Computed values

Cd2SnGeO6 (R3), (0001)-plane biaxial strain: +2.4%, cell clamped out of plane; LDA; electron band mass 0.11 m0
BiSbSe3 (Cc); PBE; electron band mass 0.24 m0
Si2GeN4 (P21/m), +2% uniaxial strain along [010]; r²SCAN; electron band mass 0.40 m0
HfSi2O6 (C222); r²SCAN; electron band mass 0.56 m0
In4SeS3 (P3m1); PBE+D3(BJ); electron band mass 0.12 m0
Al3PAsSb (Imm2), on the lattice of Ga3PAsSb; PBE (remark: doubtful); electron band mass 0.18 m0
In5Ga3Se5S3 (Pm), (001) in-plane biaxial strain of +1%; r²SCAN+D3(BJ); electron band mass 0.15 m0
Ba3ZrTi2O9 (Pmm2), at 16 GPa; r²SCAN; electron band mass 0.81 m0
YScAlN3 (P3m1); PBEsol (remark: doubtful: the gap is so narrow that the bands may be inverted); electron band mass 0.27 m0
CaCdPF (P4/nmm); r²SCAN; electron band mass 0.26 m0
In3GaSe2S2 (P3m1), (0001) in-plane biaxial strain of +1.5%; LDA (remark: doubtful: the gap is so narrow that the bands may be inverted); electron band mass 0.17 m0
In2Ga3P2As3 (Imm2), at 4 GPa; r²SCAN; electron band mass 0.09 m0
NbVO5 (Cm), shear strain of +6.75% between the [010] and [100] directions; PBE+U; electron band mass 1.47 m0
In3AlN4 (Pm), (100) in-plane biaxial strain of -0.75%; r²SCAN+D4; electron band mass 0.11 m0
SnWO5 (Pm); LAK (remark: doubtful); electron band mass 0.47 m0
Na3ClI2 (P-3m1); LDA; electron band mass 0.31 m0
Sc3Ga2AlN6 (Cm), (100) in-plane biaxial strain of -0.8%; PBEsol; electron band mass 0.32 m0
B3N2P (Cm); LDA; electron band mass 0.48 m0
HgMgSeTe (R3m); PBE+D3(BJ) (remark: doubtful: the gap is so narrow that the bands may be inverted); electron band mass 0.04 m0
HfTiO4 (I-4m2); PBEsol; electron band mass 0.76 m0
Mg6CdZnO8 (P4/mmm), -2% uniaxial deformation along [001]; PBE; electron band mass 0.27 m0
Cs2TiCl6 (Fm-3m), at 6 GPa; PBEsol; electron band mass 1.64 m0
2H-tungsten diselenide; GFN1-xTB (tight binding); electron band mass 0.56 m0
defect chalcopyrite mercury gallium selenide, (110) in-plane biaxial strain of -1%; GLLB-SC; electron band mass 0.14 m0